| compound | symmetry | system | method | remark | result |
|---|---|---|---|---|---|
| GaAs | - | substitutional calcium impurity at the gallium site, charge -1, atom: Ga with 4 As at 2.40 to 2.47 Å, 4.1 Å from the defect | HSE06 ΔSCF on r²SCAN geometries | such values missed their lab check, which had only other elements; one k-point can split like atoms by about 0.3 eV | binding-energy shift of the Ga 2p photoemission peak from its position in the defect-free material -0.27 eV |
| amorphous ZnSnO3 | - | reaction Zn-O + H2 → Zn-H + H-O of one molecule with one Zn-O bond, at one 2.06 Å bond picked as typical, with the attacked Zn bonded to 5 O, and the leaving O to 2 Sn and 2 Zn at angles of 104°, 109° and 110° to the bond, at the transition state | r²SCAN+rVV10 | a learned potential made the glass; reducing the cations instead may be far more favourable; the attacked bond doesn't fully break; a higher saddle may lie on the way | magnitude of the imaginary frequency with all other glass atoms fixed 666 1/cm; d(Zn–O) between the attacked and leaving atoms 2.30 Å; interatomic distance from the attacked Zn center to the attacking H of the reacting molecule 2.12 Å; internuclear distance r between the attacking and transferred H atoms of the molecule 1.03 Å; distance between the leaving-group oxygen and the transferring hydrogen 1.18 Å |
| AlN | - | substitutional manganese impurity at the aluminum site, net spin moment: 2 μB for charge +2, 3 μB for charge +1 | HISS | this method missed its lab check | transition level ε(+2/+1) measured from the VBM 0.82 eV; transition level ε(+2/+1) measured down from the CBM 5.80 eV |
| octafluorocyclobutane adsorbed on bare In0.5Ga0.5As(110) | - | non-dissociative adsorption, θ = 0.69 nm⁻² | HSE06-D3//r²SCAN+rVV10 | the same calculation in r2SCAN+rVV10 missed its lab check; the alloy is an ordered stand-in | electronic adsorption energy ΔE_ads, exothermic negative -0.37 eV |
| Li/P co-substituted AlN in the layered hexagonal phase, kept flat, with cation-site fractions of 8.33% and 8.33%, respectively | - | fully relaxed, single Al40Li4P4N48 SQS | r²SCAN+rVV10 | - | effective coordination number of Al 4.5; d_mean(Al), bond length 1.931 Å; effective coordination number of Li 4.7; d_mean(Li), bond length 2.045 Å; effective coordination number of P 4.4; d_mean(P), bond length 1.743 Å |
| low-cristobalite SiO2 (101) facet terminated by single silanols at 4.9/nm² | - | F atom (in F4H3N2W; bonded to W; accepting an H bond from O; one of 3 alike) of the adsorbed product of the step O-WF5* + N2H4 → O-WF4(NHNH2)* + HF (earlier: WF6 binds at O-H and loses F as HF), 0.61 nm⁻² coverage | r²SCAN+rVV10 | the product may have lower forms | d(F–W) 1.94 Å; acceptor···H separation in the H bond accepted from O–H 1.73 Å; z coordinate relative to the highest non-hydrogen atom of the slab without adsorbate 1.3 Å |
| GaN(0001) with every top Ga atom capped, three in four by OH and one in four by H2O | - | reaction O-H* + TiCl4 → O-TiCl3* + HCl (first ligand exchange), periodic surface cell, 1.05 nm² | r²SCAN+rVV10 | other bonds change too; the polar slab has an unscreened field; the saddle may be that of another motion | ΔE_ZPE of the intrinsic activation barrier (adsorbed state → TS) -0.03 eV; ΔZPE of the transition state relative to the separated reactants -0.01 eV |
| the gas-phase dissociative ionization e⁻ + PCl2(NiPr2) → PCl2 + NiPr2⁺ (rearranged) + 2 e⁻ | - | - | ωB97M-V//ωB97X-D3(BJ) | not checked against measurements | thermochemical threshold at 0 K 7.73 eV |
| gaseous InMe(nPr) | - | name: methyl(propyl)indium | binary-encounter-Bethe (BEB) theory on G0W0 levels//ωB97X-D3(BJ) | not checked against measurements | ionization rate constant K_iz for Maxwellian electrons at T_e = 2 eV 1e-15 m³/s; ionization rate constant K_iz for Maxwellian electrons at T_e = 3 eV 5.8e-15 m³/s; ionization rate constant K_iz for Maxwellian electrons at T_e = 5 eV 2.9e-14 m³/s; ionization rate constant K_iz for Maxwellian electrons at T_e = 10 eV 1.3e-13 m³/s |
| interstitial O near the Al2O3/Ge(001) interface | - | 0.1 Å into the amorphous Al2O3 from interface 2, the lower (001) face of Ge against Al2O3, bonded to 1 Al + 2 Ge at charge 0, bonded to 2 Ge at charge -2 | HSE06 | one site in one model; one charge is only metastable; includes a wider rearrangement of the stack; its rebonding leaves an atom further out short of a bond; the defect moves or rebonds away from this site; not converged with the cell's size; this method missed its lab check | (0/-2) charge transition level above the a-Al2O3 VBM 3.43 eV; conduction band minimum of amorphous Al2O3 minus the (0/-2) charge transition level 2.01 eV |
| W | Pm-3n | bound vacancy–sulfur pair, lowest in energy of the symmetry-distinct W sites, S–W coordination number 8 | r²SCAN | rough, from a coarse k-mesh | defect relaxation volume -1.7 Å3 |
| (0001) face of β-Si3N4 bearing 6.0 NH2 and 6.0 NH per 100 Å² | - | reaction N-H* + SiMe4 → N-SiMe3* + CH4 (first ligand exchange), slab area 1.50 nm² per cell | HSE06-D3(BJ)//r²SCAN+rVV10 with a CCSD(T) cluster correction | r2SCAN+rVV10 missed its lab check on barriers | forward barrier from the adsorbed state 2.45 eV; ΔE_TS (vs. separated reactants) 1.98 eV; back-reaction barrier from the surface-bound products 3.24 eV; overall ΔE‡ including the desorption step (greatest rise from any state to any that follows it) 2.45 eV |
| a 6-atom Ni cluster on monolayer MoTe2 | - | lowest form found, unreacted with the surface | HSE06+D3(BJ)//r²SCAN+rVV10 | the same calculation in r2SCAN+rVV10 missed its lab check; an atom lies within the surface; rests on an intact structure that is metastable against reacting with the surface | average energy per atom needed to remove all atoms of the cluster from the surface to vacuum as free atoms 2.56 eV; E_frag (4 + 2 atoms, fragments adsorbed) -1.63 eV |
| NiSi(010) surface step SiHCH2CHCH2(ad) → SiCH2CHCH2(ad) + H(ad) (Ni/Si-terminated, cell edges b < a < c) | - | - | optB88-vdW//rev-vdW-DF2 | not checked against measurements | reaction energy E_rxn, non-interacting separate adsorbates 0.05 eV |
| antipolar orthorhombic (Pbca) HfO2 with La on 12.5% of the cation sites and compensating vacancies on 3.12% of the O sites, with the dopants clustered on neighbouring sites | - | σ = 0, Hf28La4O62 supercell | HSE06 on r²SCAN+rVV10 geometries | not checked against measurements | computed VBM–CBM gap (counting any defect levels) 5.46 eV |
| CuBe | Pm-3m | fully relaxed (110)[001] shear deformation | RPBE | past the first instability in r2SCAN | true shear stress τ at γ = 14% 13.0 GPa; true shear stress τ at γ = 17.5% 14.7 GPa; true shear stress τ at γ = 21% 15.5 GPa; true shear stress τ at γ = 24.5% 15.5 GPa; true shear stress τ at γ = 28% 15.0 GPa |